Simulation summary

| compound | symmetry | system | method | remark | result |
|---|---|---|---|---|---|
| gas-phase reaction B(nPr)Cl2 → BCl2 + nPr | - | - | a collision-limit estimate on CCSD(T)//PBE0-D3(BJ) | not checked against measurements | maximum possible log10 k∞ at 200 °C, k∞ in s⁻¹ -27.5; maximum possible log10 k∞ at 300 °C, k∞ in s⁻¹ -19.2; maximum possible log10 k∞ at 400 °C, k∞ in s⁻¹ -13.4 |
| silicon carbodiimide nitride | Aea2, no. 41 | As_C center | r2SCAN meta-GGA | - | d_min(As–N), q = 0 1.68 Å; distance of the As atom from the lattice site, charge 0 0.72 Å; d_min(As–N), q = -1 1.72 Å; distance of the As atom from the lattice site, charge -1 0.80 Å |
| the aqueous cleavage of the Ge-O bond of Ge(OH)3-OGeH3 (a cluster model of GeO2) by HF with H3O⁺ | - | 3 further explicit waters, etchant at 1 mol/L, its parts already together, associative path | ωB97M-V/C-PCM//B3LYP-D4 | this method missed its lab check | Gibbs free energy of activation ΔG‡ at 25 °C for the greatest climb from the reactants or any previously reached minimum 43.7 kJ mol⁻¹; log10 of the reaction rate per bond in 1/s from the Eyring equation at 25 °C with the preassociated etchant complex at 1 M 5.1 |
| dissociation of adsorbed CH2C(O)CHNCH into adsorbed CH2C(O)CHNC and H on Cu(111) | - | - | optB88-vdW//rev-vdW-DF2 | the same calculation in rev-vdW-DF2 missed its lab check | activation energy from the adsorbed reactant 1.04 eV |
| 2H-WSe2 | P63/mmc | Cr on W's site | DD-RSH-CAM | - | d_min(Cr–Se), q = 0 2.49 Å; distance of the Cr atom from the lattice site, charge 0 0.01 Å; d_min(Cr–Se), q = -1 2.49 Å; distance of the Cr atom from the lattice site, charge -1 0.09 Å; d_min(Cr–Se), q = -2 2.48 Å; distance of the Cr atom from the lattice site, charge -2 0.11 Å |
| α-cristobalite SiO2(101) surface with a single-silanol density of 4.9 nm⁻² | - | reaction O-H* + SiMe2(NMe2)2 → O-SiMe(NMe2)2* + CH4 (first ligand exchange), 1.63 nm² cell | transition-state theory on ωB97M-V//r²SCAN+rVV10 | r2SCAN+rVV10 missed its lab check on barriers | log10 of the rate coefficient in s⁻¹ for crossing the barrier out of the adsorbed state at 100 °C -14.3; log10 of the rate coefficient in s⁻¹ for crossing the barrier out of the adsorbed state at 200 °C -8.5; log10 of the rate coefficient in s⁻¹ for crossing the barrier out of the adsorbed state at 300 °C -4.7; log10 of the rate coefficient in s⁻¹ for crossing the barrier out of the adsorbed state at 400 °C -2.1 |
| LuNiSi2 | Cmcm, no. 63 | r2SCAN structure, axes a < c < b | r²SCAN with spin–orbit coupling + Boltzmann transport with a constant mean free path | the same calculation in r2SCAN missed its lab check; a component's sign depends on the scattering that is assumed | low-field ordinary Hall constant at 295 K for a field applied along the a direction (positive if hole-like) 3.63 ×10⁻¹⁰ m³/C; low-field ordinary Hall constant at 295 K for a field applied along the b direction (positive if hole-like) 1.07 ×10⁻¹⁰ m³/C; weak-field ordinary Hall constant at 295 K for a c-axis field (positive if hole-like) 0.651 ×10⁻¹⁰ m³/C; orientation-averaged normal Hall coefficient at 295 K (low field, negative for n-type conduction) 1.78 ×10⁻¹⁰ m³/C |
| adsorbed N2O on bare amorphous InGaZnO4 | - | coverage 0.86 per nm², intact | ωB97M-V//r²SCAN+rVV10 | not checked against measurements; one small patch, and a learned potential made the glass | adsorption energy E_ads (negative = exothermic) -0.54 eV |
| WHCl5* + H* → WCl5* + H2* on W(110) | - | - | harmonic transition-state theory on rev-vdW-DF2 | this method missed its lab check on barriers; a pose with a barely broken bond is lower; only an estimate, as no saddle converged | log10 of the site-normalized forward rate constant in s⁻¹ at unit coverages, 200 °C -4.7; log10 of the site-normalized forward rate constant in s⁻¹ at unit coverages, 300 °C -1.7; log10 of the site-normalized forward rate constant in s⁻¹ at unit coverages, 400 °C 0.4 |
| HfCl4 adsorbed on bare monoclinic ZrO2(001) | - | coverage 0.93 per nm², intact | RPBE-D3//r²SCAN+rVV10 | not checked against measurements; partly dissociated, with a bond stretched by over 18%; the surface is metastable, as it has a lower form; a bond of the surface opens | adsorption energy E_ads (negative = exothermic) -2.93 eV |
| the reaction HCl* + O* → OH* + Cl* on Ni/Si-terminated NiSi(111) | - | - | optB88-vdW//rev-vdW-DF2 | the same calculation in rev-vdW-DF2 missed its lab check | E_act vs. separately adsorbed reactants 0.02 eV |
| monoclinic HfO2 | P21/c | interstitial B, charge +2, spin 1/2, about C1 symmetry, nucleus: O with 1 B at 1.44 Å and 3 Hf at 2.20 to 2.31 Å, 1.44 Å from the atom with the most spin | r²SCAN on HSE06 geometries | this charge is never the stable one; in a test radical the isotropic part was over 25% off the all-electron value | ¹⁷O isotropic hyperfine coupling constant -21.6 MHz; ¹⁷O dipolar hyperfine coupling T (A∥ = a_iso + 2T) -6.04 MHz |
| oxidation by aqueous H2O2 of the Ge–H bond in SiGe modeled as a GeH(SiH3)F–H cluster | - | 3 further explicit waters, etchant at 1 mol/L, multistep oxidation | ωB97M-V/SMD//B3LYP-D4 | this method missed its lab check; probably too high, as this functional overestimates saddles with a long O-O bond; ωB97M-V's barriers for Ge and SiGe are far above those from measured etch rates | gas-phase electronic contribution to ΔG‡ at 25 °C 64.7 kJ mol⁻¹; implicit solvation contribution to the free energy barrier at 25 °C 30.8 kJ mol⁻¹; vibrational zero-point term in the activation Gibbs energy at T = 25 °C -1.9 kJ mol⁻¹; thermal enthalpy component of the free energy barrier at 25 °C 1.8 kJ mol⁻¹; entropy term (-TΔS) of the free energy barrier at 25 °C 45.5 kJ mol⁻¹ |
| symmetric (310)[001] tilt GB (Σ = 5) in L1_2-phase Al3Sc decorated with F interstitials | - | 1.89 solute atoms per nm² | PBEsol + Landauer transport | the same calculation in r2SCAN missed its lab check on pure metals' clean boundaries; may not be converged | solute-induced increase in specific grain boundary resistance 0.11 fΩ m²; specific resistance 1.87 fΩ m²; 1 − T̄ (T̄ = mean electron transmission probability) 52.1 %; ballistic Landauer conductance per unit area 0.2783 ×10¹⁵ S/m² |
| am-Ga2O3 | - | Ga atom (bonded to 5 O; 3.14 Å from the defect) at interstitial H (charge -1; as H on metal; nearest metals Ga at 1.5 Å, Ga at 2.7 Å, Ga at 2.9 Å, Ga at 3.1 Å and Ga at 3.4 Å) | HSE06 on r²SCAN geometries | such values missed their lab check; a learned potential made the glass; usually not the lowest form at this charge | nuclear quadrupole coupling constant C_Q of ⁷¹Ga -6.8 MHz |
| Pca2₁ Hf0.5Zr0.5O2 with 9.38% Mn on cation sites, compensated by vacancies on 4.69% of O sites | - | stress-free, one quasi-random Zr15Hf14Mn3O61 cell, single domain, axis 1 the long one and 3 along the polarization as counted from fluorite | r²SCAN+rVV10 | - | frozen-ion piezoelectric constant e33 0.53 C m⁻²; e33^int -1.64 C m⁻²; C33 at fixed internal atomic coordinates 422 GPa |
| diffusion of the interstitial H in bulk CsCl-type NiAl | - | - | RPBE | not checked against measurements | barrier to migration 0.50 eV |
| amorphous oxide of In and Zn in the atomic ratio 1:1 | - | O atom (bonded to 1 In and 3 Zn; 3.61 Å from the defect) at interstitial H (charge -1; as a hydroxyl; nearest metals Zn at 2.5 Å, In at 2.6 Å, In at 2.7 Å, Zn at 2.8 Å and In at 2.8 Å) | LAK on r²SCAN geometries | such values missed their lab check; a learned potential made the glass; it may ionize in a larger cell; metals trap two of the electrons, and in HSE06 such forms are almost never as stable as charge +1; includes a lasting rearrangement of the glass | ¹⁷O NMR quadrupolar coupling parameter C_Q -2.58 MHz |
| isolated system of one neutral zirconium atom and one neutral molybdenum atom | - | lowest electronic state found, spin-unrestricted | scalar-relativistic PBE0 | unlike r2SCAN's | net number of unpaired electrons at 0.4 Å 2 |
| amorphous In-Ga-Zn-O (In:Ga:Zn = 1:3:6) | - | Ga atom (with a share of the trapped electrons; neighbours O at 1.88, 1.93 and 1.97 Å; nearest metal Zn at 2.97 Å; 1.75 Å from the defect) at an O vacancy (charge 0; the missing O was bonded to 1 In, 1 Ga and 1 Zn; nearest metals Ga at 1.7 Å, In at 1.8 Å, Zn at 2.5 Å, Zn at 3.3 Å and Zn at 3.5 Å) | LAK on r²SCAN geometries | such values missed their lab check; a learned potential made the glass; the sign means little, as η is near 1 | nuclear quadrupole coupling constant C_Q of ⁷¹Ga 17.1 MHz; asymmetry parameter of the nuclear quadrupole interaction 0.96 |
| one Pt atom replacing one Al atom 1.1 Å under the Al-terminated (110) face of Al3Ta | - | - | BEEF-vdW on rescaled rev-vdW-DF2 geometries | the same calculation in rev-vdW-DF2 missed its lab check on pure metals | substitution energy E_sub (Pt on the Al site, elemental solid reference states) -0.59 eV; seg. energy (ref. like site at depth 4.0 Å, negative favors this site) -0.68 eV |
| gaseous SnPhCl3 | - | name: trichloro(phenyl)tin | binary-encounter-Bethe (BEB) theory on Hartree-Fock orbitals with an ωB97M-V threshold | not checked against measurements | total cross section for ionization by electron impact at 10 eV 0.0305 Å²; total cross section for ionization by electron impact at 12 eV 0.626 Å²; total cross section for ionization by electron impact at 15 eV 2.92 Å²; total cross section for ionization by electron impact at 20 eV 8.30 Å²; total cross section for ionization by electron impact at 30 eV 16.0 Å²; total cross section for ionization by electron impact at 50 eV 22.4 Å² |
| Ce-doped tetragonal HfO2 (P42/nmc) with 6.25% of the cation sites substituted | - | clamped to the polar phase's (001) plane at +2% biaxial strain, in its own lowest orientation, one quasi-random Hf30Ce2O64 cell | HSE06 on r²SCAN+rVV10 geometries | not checked against measurements; the tetragonal cell is distorted, and is tetragonal only on average | calculated E_gap (counting any defect levels) 4.17 eV |
| reaction Al(CH3CH(CH2)CH3)3* → Al(CH3CH(CH2)CH3)2* + CH3CH(CH2)CH3* on Al-terminated θ-CuAl2(001) precovered with 1.6 CH3CH(CH2)CH3 per nm² | - | 1.83 nm² cell | r²SCAN+rVV10//rev-vdW-DF2 | the same calculation in rev-vdW-DF2 missed its lab check on clean surfaces' barriers; the layer rearranges into a lower form than its reference; an adsorbed state may be short-lived; it may split as it lands; counts from the reactant's rearranged layer; the top may be too high, as its layer is in a higher form than the reactant's; no saddle, as the path falls straight to the products | E_max(proposed path) − E(adsorbed reactant) 0.22 eV |